DFT results

Formula  Space group  System  Method  Remark  Result
Co2PtNi4  Imm2  (010) surface, 3.5 Å film  PBEsol  -  theoretical bandgap energy 0.00 eV
SrRuPF  P4/nmm  (100) surface plane, 14.0 Å thick  r2SCAN  -  avg. NN distance r$_{NN}$ 2.360 Å; slab thickness between the outermost nuclei 12.27 Å; minimum interatomic distance 2.251 Å
Li$_{2}$ZnHfS$_{4}$  P$\bar{4}$2m  -  SevenNet-0 (machine-learned potential)  -  heat of formation -1.23 eV atom⁻¹
Hf$_{2}$TaZr$_{3}$GaBi$_{2}$  Amm2  -  WC  doubtful: it includes the strain energy of another functional's geometry  energy of mixing ΔE$_{mix}$ (reference states: Hf$_{3}$Zr$_{3}$GaBi$_{2}$ and Ta$_{3}$Zr$_{3}$GaBi$_{2}$, both in space group P$\bar{6}$2m) -3.512 meV/atom
YIrSi  Pnma  neutral Ir$_\text{Y}$, 24-atom supercell, referenced to the pure elements  PET-OMAD-S (machine-learned potential)  -  formation enthalpy 2.17 eV
CdZn4S2Te3  R3m  -  HISS+SOC  -  theoretical E$_{g}$ (direct) 1.361 eV; direction-averaged hole mass m$_{h}$ (harmonic mean) 0.262 m0
NiPt$_{3}$Ag$_{5}$  Imm2  -  r2SCAN  -  near-Fermi-level density of states (DOS, window half-width ≈ 0.4 eV) 0.787 states/eV per atom; energy of mixing ΔE$_{mix}$ (reference states: Ni$_{4}$Ag$_{5}$ and Pt$_{4}$Ag$_{5}$, both in space group I4/mmm) -13.20 meV/atom
YCoAl$_{2}$  -  (001)-cut slab, roughly 14 angstroms thick  PBEsol  -  unit-cell edge length a 3.999 Å; unit cell dimension b 9.852 Å; avg. NN distance r$_{NN}$ 2.486 Å; vertical distance between the top and bottom atoms 12.94 Å
SrTeF$_{6}$  C2/m  (100) surface plane, 8.9 Å thick  PBEsol+D3(BJ)  -  theoretical E$_{g}$ (direct) 5.012 eV
Ti$_{4}$N  Cmmm  -  r2SCAN  -  unit-cell edge length a 6.928 Å; unit cell dimension b 6.973 Å; c-axis length 3.018 Å
Sn$_{4}$GeTe$_{5}$  I4  (110) surface plane, 13.9 Å thick  PBEsol  -  surface formation energy 0.31 J/m^2
Ga$_{2}$ScAlO$_{6}$  R3  -  r2SCAN  -  transverse sound velocity v$_{t}$ of the polycrystalline aggregate 4.483 km/s; elastic-constant Debye temperature T$_{D}$ 693.7 K
Hf$_{2}$ZrO  Pnna  (110) surface plane, 9.4 Å thick  PBEsol  -  near-Fermi-level density of states (DOS, window half-width ≈ 0.2 eV) 0.877 states/eV per atom
Ba$_{2}$BiTaO$_{6}$  R$\bar{3}$  Re$_\text{Ta}$, 1 in every 4 substituted  LDA  -  total magnetic moment per cell 2 μ_B; highest spin moment of any atom 1.232 μ_B
germanium monoselenide  -  Al$_\text{Ge}$ in a sheet, Al doping level: 3.7%  HSE06  doubtful  valence band maximum below the vacuum level 5.11 eV
Ti$_{3}$SiO  Cmcm  (110) surface plane, 6.0 Å thick  HSE06  -  E$_{vac}$ − E$_{F}$ 3.50 eV